{"formula": "monoclinic HfZrSb", "sg": "#15", "xc": "MACE-MPA-0 (machine-learned potential)", "polycrystalline shear wave velocity [km s⁻¹]": 1.984, "Debye temperature Θ_D from the average sound velocity [K]": 236.0}
{"formula": "tetragonal Ti3W2Ru", "sg": "#123", "xc": "SevenNet-0 (machine-learned potential)", "remark": "without LO-TO splitting", "maximum zone-center phonon frequency (no LO-TO splitting) [cm-1]": 291}
{"formula": "antiperovskite Mn3CuN", "sg": "Pm-3m", "lab value": "Mn3CuN (tetragonal, P4/mmm): ordered moment = 1.12 μB (for Mn, Mn III site, approximate)", "xc": "DFT (r2SCAN)", "remark": "not the ground state", "average DOS within approximately ±0.2 eV of the Fermi level [states/eV per atom]": 0.279, "spin polarization near E_F [%]": -7.42, "largest atomic spin magnetic moment [μB]": 3.352}
{"formula": "trigonal ordered Ga0.25Al0.75As0.25Sb0.75", "sg": "#156", "case": "under uniaxial strain of +2.4% in the [0001] direction, other dimensions fixed", "xc": "DFT (PBEsol)", "energy difference ΔE with respect to the unstrained lattice [meV per atom]": 5.582, "uniaxial normal stress (compression negative) [GPa]": 2.684}
{"formula": "hexagonal AuGe", "sg": "#194", "xc": "hybrid DFT (HSE06)", "lowest optical-branch frequency at the BZ center (negative for an imaginary mode) [cm-1]": 37.22}
{"formula": "InSnSb", "sg": "P3m1", "xc": "DFT (PBEsol)", "Debye temperature Θ_D from the average sound velocity [K]": 200.2}
{"formula": "cubic MnAu2Ga", "sg": "#225", "xc": "hybrid DFT (HSE06)", "average DOS within approximately ±0.2 eV of the Fermi level [states/eV per atom]": 0.273, "spin polarization near E_F [%]": -17.12, "largest atomic spin magnetic moment [μB]": 4.504}
{"formula": "cubic LiCu2Ge", "sg": "#225", "xc": "AM05", "average DOS within approximately ±0.2 eV of the Fermi level [states/eV per atom]": 0.229, "mean Fermi speed [10⁵ m/s]": 10.87}